chalcopyrite magnesium silicon arsenide | r2SCAN | density 3.59 g/cm³ | energy above competing phases -21 meV/atom | cohesive energy 3.45 eV/atom
Ca8MnFe2N8 [#12] | r2SCAN | density 3.28 g/cm³ | energy above competing phases 39 meV/atom | cohesive energy 4.48 eV/atom | states at Fermi level 0.11 per eV per atom
Ag2TeSe2 [C2/m] | r2SCAN+rVV10 | density 6.95 g/cm³ | energy above competing phases 86 meV/atom | cohesive energy 2.85 eV/atom | states at Fermi level 0.21 per eV per atom
magnesium aluminum oxide spinel | r2SCAN | density 3.59 g/cm³ | energy above competing phases -41 meV/atom | cohesive energy 6.15 eV/atom; vs experiment: density 3.6 g/cm³ (spinel, 296 K), cohesive energy 6.101 eV per atom
Be2PbSiP4 [I-4] | r2SCAN | density 4.19 g/cm³ | energy above competing phases 125 meV/atom | cohesive energy 3.83 eV/atom
ordered CuIn0.5Al0.5Se0.5S1.5 [#1] | r2SCAN | density 4.50 g/cm³ | energy above competing phases 26 meV/atom | cohesive energy 3.90 eV/atom
ordered CdSe0.75S0.25 [#160] | r2SCAN | density 5.34 g/cm³ | energy above competing phases 7 meV/atom | cohesive energy 2.62 eV/atom
Ag2MgSiTe4 [#121] | r2SCAN+rVV10 | density 5.25 g/cm³ | energy above competing phases 30 meV/atom | cohesive energy 3.17 eV/atom
AgHg2GaSe2S2 [#8] | r2SCAN+rVV10 | density 6.71 g/cm³ | energy above competing phases 99 meV/atom | cohesive energy 2.74 eV/atom
ScCoSi [#62] | PBEsol | density 5.16 g/cm³ | energy above competing phases -67 meV/atom | states at Fermi level 0.50 per eV per atom
strontium zinc silicate (Sr2ZnSi2O7) [#113] | r2SCAN | density 4.10 g/cm³ | energy above competing phases -22 meV/atom | cohesive energy 5.86 eV/atom
Zr3SnN [#63] | r2SCAN | density 7.35 g/cm³ | energy above competing phases -7 meV/atom | cohesive energy 6.17 eV/atom | states at Fermi level 0.39 per eV per atom